DFT results

According to r²SCAN, for the best-conducting or the mean polarisation, MgCu2Sn in Fm-3m (remark: above a zero of ε1 at 1.12 eV that is too damped to count) has a lowest plasmon energy ħω_p (highest-conductivity or averaged polarization) of 13.33 eV.
According to r2SCAN, Li3B2C6 in P6/mmm has a bulk resistivity at room temperature of 8.4 μΩ·cm.
According to r2SCAN, Ni2HgAl3 in R-3m has a fraction of the positive contribution to thermal expansion canceled by modes with negative Grüneisen parameters at 300 K (r2SCAN) of 0.00 % and an orientationally averaged coefficient of linear thermal expansion α_L at 300 K from fully quasiharmonic r²SCAN calculations of 12.4 ppm/°C.
According to r²SCAN+rVV10, a CsIn2Sb2(001) slab in Immm has a surface energy of 0.25 J m-2.
According to r2SCAN, Zr8Re in P-6m2 has a formation enthalpy of 0.08 eV/atom.
According to DD-RSH-CAM with spin-orbit coupling, TlYS2 in R-3m has a calculated band gap E_g of 2.19 eV.
At the r2SCAN level, NbRu3C in Pm-3m shows a formation enthalpy of -0.05 eV/atom.
At the r2SCAN level, a ZnPtO2(101) slab in P-4m2 shows a surface energy of 1.24 J m-2.